* Au(111)/MnSe(100) contact: r2SCAN+rVV10 with HSE06 band edges (remark: this method failed a lab check: a barrier's change between two metals on one substrate) n-type Schottky barrier height 1.62 eV, p-type Schottky barrier height 0.582 eV